{"compound": "Ag2 Ca4 Sn1", "space_group": "R-3m, no. 166", "method": "r2SCAN", "absorptive part of the interband relative permittivity at 3 eV": 5.3, "absorptive part of the interband relative permittivity at 5 eV": 4.3}
{"compound": "CoRhSb2", "space_group": "P-3m1", "method": "r2SCAN", "absorptive part of the interband relative permittivity at 0.5 eV": 71, "absorptive part of the interband relative permittivity at 0.75 eV": 42, "absorptive part of the interband relative permittivity at 1 eV": 31, "absorptive part of the interband relative permittivity at 1.25 eV": 21, "absorptive part of the interband relative permittivity at 1.5 eV": 17, "absorptive part of the interband relative permittivity at 2 eV": 14}
{"compound": "Ag1 Mg14 Sc1", "space_group": "P4/mmm, no. 123", "method": "r2SCAN", "absorptive part of the interband relative permittivity at 0.5 eV": 184, "absorptive part of the interband relative permittivity at 0.75 eV": 115, "absorptive part of the interband relative permittivity at 1 eV": 68, "absorptive part of the interband relative permittivity at 1.25 eV": 47, "absorptive part of the interband relative permittivity at 1.5 eV": 32, "absorptive part of the interband relative permittivity at 2 eV": 16}
{"compound": "MgPd4Al3", "space_group": "P4/mmm", "method": "r2SCAN", "absorptive part of the interband relative permittivity at 0.5 eV": 29, "absorptive part of the interband relative permittivity at 0.75 eV": 8.3, "absorptive part of the interband relative permittivity at 1 eV": 3.5, "absorptive part of the interband relative permittivity at 1.25 eV": 1.7, "absorptive part of the interband relative permittivity at 1.5 eV": 1.1, "absorptive part of the interband relative permittivity at 2 eV": 1.4}
{"compound": "Ag1 Al1 Ca2", "space_group": "P4/mmm, no. 123", "method": "r2SCAN", "absorptive part of the interband relative permittivity at 3 eV": 8.9, "absorptive part of the interband relative permittivity at 5 eV": 3.1}
{"compound": "Cu4 In1 Mn2 Sn1", "space_group": "R-3m, no. 166", "method": "r2SCAN", "absorptive part of the interband relative permittivity at 3 eV": 14, "absorptive part of the interband relative permittivity at 5 eV": 8.5}
{"compound": "Pt1 S3 Se2 Y6", "space_group": "C2/m, no. 12", "method": "r2SCAN", "absorptive part of the interband relative permittivity at 0.5 eV": 55, "absorptive part of the interband relative permittivity at 0.75 eV": 34, "absorptive part of the interband relative permittivity at 1 eV": 28, "absorptive part of the interband relative permittivity at 1.25 eV": 18, "absorptive part of the interband relative permittivity at 1.5 eV": 13, "absorptive part of the interband relative permittivity at 2 eV": 6.2}
{"compound": "Mg14AlSb", "space_group": "P-6m2", "method": "r2SCAN", "absorptive part of the interband relative permittivity at 0.5 eV": 175, "absorptive part of the interband relative permittivity at 0.75 eV": 113, "absorptive part of the interband relative permittivity at 1 eV": 80, "absorptive part of the interband relative permittivity at 1.25 eV": 55, "absorptive part of the interband relative permittivity at 1.5 eV": 38, "absorptive part of the interband relative permittivity at 2 eV": 18}
{"compound": "Ge4 Ni2 Sr1 Y1", "space_group": "Amm2, no. 38", "method": "r2SCAN", "absorptive part of the interband relative permittivity at 3 eV": 13, "absorptive part of the interband relative permittivity at 5 eV": 9.0}
{"compound": "As1 Bi1 Sr1", "space_group": "Cmcm, no. 63", "method": "r2SCAN+rVV10", "absorptive part of the interband relative permittivity at 0.5 eV": 64, "absorptive part of the interband relative permittivity at 0.75 eV": 38, "absorptive part of the interband relative permittivity at 1 eV": 13, "absorptive part of the interband relative permittivity at 1.25 eV": 8.0, "absorptive part of the interband relative permittivity at 1.5 eV": 6.1, "absorptive part of the interband relative permittivity at 2 eV": 4.0}
{"compound": "Ni9 Y1 Zr2", "space_group": "P4/mmm, no. 123", "method": "r2SCAN", "absorptive part of the interband relative permittivity at 3 eV": 26, "absorptive part of the interband relative permittivity at 5 eV": 6.9}
{"compound": "B18 Ba2 Y1", "space_group": "P4/mmm, no. 123", "method": "r2SCAN", "absorptive part of the interband relative permittivity at 0.5 eV": 2.8, "absorptive part of the interband relative permittivity at 0.75 eV": 16, "absorptive part of the interband relative permittivity at 1 eV": 6.1, "absorptive part of the interband relative permittivity at 1.25 eV": 2.2, "absorptive part of the interband relative permittivity at 1.5 eV": 1.1, "absorptive part of the interband relative permittivity at 2 eV": 0.96}
{"compound": "Ag1 In4 Pd2 Rh1", "space_group": "R-3m, no. 166", "method": "r2SCAN", "absorptive part of the interband relative permittivity at 0.5 eV": 30, "absorptive part of the interband relative permittivity at 0.75 eV": 21, "absorptive part of the interband relative permittivity at 1 eV": 18, "absorptive part of the interband relative permittivity at 1.25 eV": 17, "absorptive part of the interband relative permittivity at 1.5 eV": 12, "absorptive part of the interband relative permittivity at 2 eV": 11}
{"compound": "Ir1 Pt3 Si4", "space_group": "Pm, no. 6", "method": "r2SCAN", "absorptive part of the interband relative permittivity at 0.5 eV": 29, "absorptive part of the interband relative permittivity at 0.75 eV": 8.2, "absorptive part of the interband relative permittivity at 1 eV": 5.6, "absorptive part of the interband relative permittivity at 1.25 eV": 6.4, "absorptive part of the interband relative permittivity at 1.5 eV": 8.6, "absorptive part of the interband relative permittivity at 2 eV": 12}
{"compound": "Au1 Cu1 Pd1 Ti1", "space_group": "I-4m2, no. 119", "method": "r2SCAN", "absorptive part of the interband relative permittivity at 0.5 eV": 33, "absorptive part of the interband relative permittivity at 0.75 eV": 25, "absorptive part of the interband relative permittivity at 1 eV": 29, "absorptive part of the interband relative permittivity at 1.25 eV": 22, "absorptive part of the interband relative permittivity at 1.5 eV": 20, "absorptive part of the interband relative permittivity at 2 eV": 23}
{"compound": "Fe1 Hf1 O6 Sr2", "space_group": "P4/mmm, no. 123", "method": "r2SCAN+U", "absorptive part of the interband relative permittivity at 0.5 eV": 2.8, "absorptive part of the interband relative permittivity at 0.75 eV": 3.3, "absorptive part of the interband relative permittivity at 1 eV": 2.2, "absorptive part of the interband relative permittivity at 1.25 eV": 0.97, "absorptive part of the interband relative permittivity at 1.5 eV": 1.2, "absorptive part of the interband relative permittivity at 2 eV": 1.7}
{"compound": "Ir6 Mg1 P4", "space_group": "P-6m2, no. 187", "method": "r2SCAN", "absorptive part of the interband relative permittivity at 3 eV": 18, "absorptive part of the interband relative permittivity at 5 eV": 11}
{"compound": "Ag2Zn2Al3", "space_group": "P21/c", "method": "r2SCAN", "absorptive part of the interband relative permittivity at 0.5 eV": 131, "absorptive part of the interband relative permittivity at 0.75 eV": 84, "absorptive part of the interband relative permittivity at 1 eV": 71, "absorptive part of the interband relative permittivity at 1.25 eV": 68, "absorptive part of the interband relative permittivity at 1.5 eV": 51, "absorptive part of the interband relative permittivity at 2 eV": 28}
{"compound": "Ge2 Sc1 Zn2", "space_group": "Cmcm, no. 63", "method": "r2SCAN", "absorptive part of the interband relative permittivity at 0.5 eV": 88, "absorptive part of the interband relative permittivity at 0.75 eV": 57, "absorptive part of the interband relative permittivity at 1 eV": 44, "absorptive part of the interband relative permittivity at 1.25 eV": 34, "absorptive part of the interband relative permittivity at 1.5 eV": 30, "absorptive part of the interband relative permittivity at 2 eV": 30}
{"compound": "Al1 Cu2 Ni5", "space_group": "I4/mmm, no. 139", "method": "r2SCAN", "absorptive part of the interband relative permittivity at 0.5 eV": 70, "absorptive part of the interband relative permittivity at 0.75 eV": 66, "absorptive part of the interband relative permittivity at 1 eV": 55, "absorptive part of the interband relative permittivity at 1.25 eV": 40, "absorptive part of the interband relative permittivity at 1.5 eV": 34, "absorptive part of the interband relative permittivity at 2 eV": 20}
{"compound": "Ca1 Pt5 Sb2", "space_group": "Immm, no. 71", "method": "r2SCAN", "absorptive part of the interband relative permittivity at 3 eV": 9.1, "absorptive part of the interband relative permittivity at 5 eV": 7.3}
{"compound": "Ag4 Al3 Ga1 Sr2", "space_group": "P-4m2, no. 115", "method": "r2SCAN", "absorptive part of the interband relative permittivity at 0.5 eV": 86, "absorptive part of the interband relative permittivity at 0.75 eV": 48, "absorptive part of the interband relative permittivity at 1 eV": 28, "absorptive part of the interband relative permittivity at 1.25 eV": 25, "absorptive part of the interband relative permittivity at 1.5 eV": 22, "absorptive part of the interband relative permittivity at 2 eV": 11}
{"compound": "Ge1 Sc2 Si1", "space_group": "P2_1/m, no. 11", "method": "r2SCAN", "absorptive part of the interband relative permittivity at 0.5 eV": 9.7, "absorptive part of the interband relative permittivity at 0.75 eV": 23, "absorptive part of the interband relative permittivity at 1 eV": 28, "absorptive part of the interband relative permittivity at 1.25 eV": 16, "absorptive part of the interband relative permittivity at 1.5 eV": 13, "absorptive part of the interband relative permittivity at 2 eV": 13}
{"compound": "LaPdScS3", "space_group": "P21/m", "method": "r2SCAN", "absorptive part of the interband relative permittivity at 3 eV": 8.6, "absorptive part of the interband relative permittivity at 5 eV": 7.9}